Simulation summary

1. 4H-SiC, complex of interstitial carbon and a substitutional vanadium impurity at the silicon site, lowest formation energy configuration for each q: r2SCAN meta-GGA (remark: the spin is unsure; not checked against measurements) minimum principal component of the elastic dipole tensor, charge state +1, Fermi level at the valence band maximum (positive for expansion) 16.9 eV, middle principal elastic dipole moment at charge +1, Fermi level at VBM (sign convention: positive expands the crystal) 16.9 eV, largest eigenvalue of the defect force-dipole tensor at charge +1, with the Fermi level at the valence band edge (positive when the defect expands the lattice) 20.3 eV